CuMoO4-III in P-1, Re substituting for Cu, 1 in 4 by r2SCAN+rVV10 (remark: not the ground state; doubtful: it includes the strain energy of another functional's geometry) → substitution energy -1.17 eV
InKO2 in P6_3/mmc, (11-20) face, 6.6-Å-thick slab by HISS (remark: doubtful: it includes the strain energy of another functional's geometry) → surface energy 0.87 J/m2
NbW3Mo6 in P21/m, (010) surface, 8.9 Å film by HSEsol → calculated band gap 0.00 eV
Sc6As5Te in C2/m, neutral tellurium-on-scandium antisite (Te(Sc)) (site 2 of 2), 36-atom supercell, referenced to the pure elements by DFT (PBEsol) → defect formation energy 4.90 eV
CuCo5Ti6 in Immm by EAM (force field) → bulk modulus 126 GPa
RhY2Si2 in P4/mbm, (100) face, 13.0-Å-thick slab by DFT (PBEsol) → surface energy 1.68 J/m2
AlSeI in C2/m, tellurium at the iodine position (Te(I)), 1/12 substitution by HSE06+D3(BJ) → calculated gap between filled and empty levels 1.456 eV, net spin moment of the cell 1 μB, largest spin moment on one atom 0.556 μB
Sn2Al3CoLa3 in P-62m, (10-10) face, 12.8-Å-thick slab by vdW-DF-C09 → density of states within about 0.2 eV of the Fermi level 0.687 states/eV per atom
GaAgSc in P31m, platinum at the silver position (Pt(Ag)) (next to 3 Ga and 6 Sc), 1/9 substitution by DFT (r2SCAN) → density of states within about 0.4 eV of the Fermi level 0.399 states/eV per atom
Zr4S2Se5Te in P3m1, As substituting for S (site 1 of 2), 1 in 6 by DFT-LDA → density of states within about 0.4 eV of the Fermi level 0.253 states/eV per atom
InAlO3 in C2/m by DFT (PBEsol) (remark: doubtful) → hole mass (harmonic mean over directions) 3.760 m_e
Sc3Se2S2 in C2/m by DFT (PBEsol) → volume 20.3 Å³/atom